First-principles data

low-density a-InGaZnO$_4$ (5.53 g/cm³) with interstitial H (charge -1, with H bonded to Ga at 1.74 Å, Zn at 1.83 Å, Zn at 2.14 Å, and 2.58 Å from the nearest O) was studied in r²SCAN (remark: a learned potential made the glass; this method's wavenumbers just missed their lab check), where its highest harmonic wavenumber of H equals 1368 cm-1 and its Bader charge of H equals -0.48 e.

Within r²SCAN, a-In-Ga-Zn-O (In:Ga:Zn = 2:1:1) containing an H_i defect (charge -1, with H bonded to Ga at 1.54 Å, In at 2.32 Å, and 2.41 Å from the nearest O) (remark: a learned potential made the glass; this method's wavenumbers just missed their lab check) is found to have a highest harmonic wavenumber of H of 2017 cm-1 and a Bader charge of H of -0.38 e.

H_O (one H on an O site) in amorphous In-Ga-Zn oxide with In:Ga:Zn = 2:1:3 (charge -1, with H bonded to Zn at 1.61 Å, In at 2.11 Å, In at 2.33 Å, and 2.73 Å from the nearest O) was studied in r²SCAN (remark: a learned potential made the glass; this method's wavenumbers just missed their lab check), where its highest harmonic wavenumber of H equals 1578 cm-1 and its Bader charge of H equals -0.48 e.

a-Ga-Zn-O (Ga:Zn = 1:1) containing an H_i defect (charge -1, with H bonded to Ga at 1.55 Å, Zn at 2.11 Å, and 2.28 Å from the nearest O) was studied in r²SCAN (remark: a learned potential made the glass; this method's wavenumbers just missed their lab check), where its highest harmonic wavenumber of H equals 2021 cm-1 and its Bader charge of H equals -0.41 e.

H_O (one H on an O site) in amorphous In-Ga-Zn oxide with In:Ga:Zn = 1:2:1 (charge -1, with H bonded to Ga at 1.59 Å, In at 1.95 Å, and 2.66 Å from the nearest O) was studied in r²SCAN (remark: a learned potential made the glass; this method's wavenumbers just missed their lab check), where its highest harmonic wavenumber of H equals 1854 cm-1 and its Bader charge of H equals -0.45 e.

Within r²SCAN, a-In-Ga-Zn-O (In:Ga:Zn = 1:3:2) containing an H_i defect (charge -1, with H bonded to Zn at 1.65 Å, Zn at 1.69 Å, and 2.53 Å from the nearest O) (remark: a learned potential made the glass; this method's wavenumbers just missed their lab check) is found to have a highest harmonic wavenumber of H of 1760 cm-1 and a Bader charge of H of -0.45 e.

Within r²SCAN, H_O (one H on an O site) in amorphous In-Ga-Zn oxide with In:Ga:Zn = 5:1:3 (charge -1, with H bonded to In at 1.74 Å, Zn at 1.98 Å, In at 2.34 Å, and 2.44 Å from the nearest O) (remark: a learned potential made the glass; this method's wavenumbers just missed their lab check) is found to have a highest harmonic wavenumber of H of 1702 cm-1 and a Bader charge of H of -0.41 e.

Within r²SCAN, H_O (one H on an O site) in amorphous In-Sn-Zn oxide with In:Sn:Zn = 3:1:2 (charge +1, with H bonded to In at 1.83 Å, In at 1.84 Å, and 2.66 Å from the nearest O) (remark: a learned potential made the glass; this method's wavenumbers just missed their lab check) is found to have a highest harmonic wavenumber of H of 1680 cm-1 and a Bader charge of H of -0.41 e.